Simulation summary

At the GGA-PBEsol level, a neutral Al-site vacancy (VAl) (8-fold site) in tetragonal Y$_2$Pt$_4$NiAl$_3$ in P$\bar{4}$m2, tetragonal (30-atom cell) shows a density of states within about 0.4 eV of the Fermi energy of 0.555 states/eV per atom.

According to LDA, Al substituting for In in Ti8In2C3N3 in P-3m1 (25% Al) has a density of states within about 0.4 eV of the Fermi energy of 0.347 states/eV per atom.

According to HISS, monoclinic Pd$_3$PtNi$_6$ in Pm, monoclinic (remark: doubtful: the cells may be in different spin or electronic states, so their differences needn't come from the stated change) has a density of states within about 0.4 eV of the Fermi energy of 0.270 states/eV per atom, a degree of spin polarisation around E$_F$ of -19.16 % and a maximum atom-resolved spin moment of 1.387 μ_B.

According to r²SCAN, TaWMo4RuIr in Pmm2 has a density of states within about 0.4 eV of the Fermi energy of 0.968 states/eV per atom, a modulus of rigidity (Hill average) of 120.7 GPa, a VRH-averaged elastic modulus E of 317.8 GPa, an excess enthalpy over a mechanical mixture of Pmmm W$_2$Mo$_4$RuIr and Pmmm Ta$_2$Mo$_4$RuIr of -5.546 meV/atom, a Voigt-Reuss-Hill Poisson ratio ν$_{VRH}$ of 0.317 and a longitudinal wave velocity of the polycrystalline aggregate of 5.697 km s⁻¹.